Simulation summary

hybrid DFT (HSE06) gives tetragonal GaHgZnKSe4 [I-4] (remark: doubtful: the cell and its end members may not have kept one structure) a ΔE_mix vs. I-4 KZn2GaSe4 and I-4 KHg2GaSe4 of 3.114 meV/atom.